Calculated properties

compound; symmetry; theory; energy of CO on one atom less that at its best other site, in the RPA [eV]
Tm2AlSi2(121) slab; Immm, #71; the study of adsorption in the RPA (on RPBE's orbitals and structures); 0.11